Crystal, Space group, Method, Lowest Γ-point phonon frequency excluding acoustic modes (imaginary reported as negative) [1/cm], Mean electronic dielectric constant ε∞, Polarization-averaged long-wavelength refractive index
ordered LiInSe1.5Te0.5, "C2, no. 5", PBEsol, 51.67, 6.503, 2.550